Crystal & Space group & Theory & K0 [GPa] \\
\hline
Al4SbAs3 & P-43m & PET-OMat-S+D3(BJ) (machine-learned potential) & 67 \\
PdNi3Si4 & Pm & SevenNet-l3i5 (machine-learned potential) & 163 \\
K6MnCl8 & Fm-3m & PET-OMat-S (machine-learned potential) & 16 \\
SnHg2S3 & Immm & PET-MAD-S 1.6 (machine-learned potential) & 65 \\